B substituting for Si at the (101) twin boundary in MnP-type NiSi (substituting on the most open Si site, one solute atom per 1.01 nm²) was studied in r²SCAN (remark: not checked against measurements; the solute relaxes over 1 Å off that site), where its impurity segregation energy with respect to a substitutional lattice site in bulk NiSi (negative if bound) equals 0.20 eV.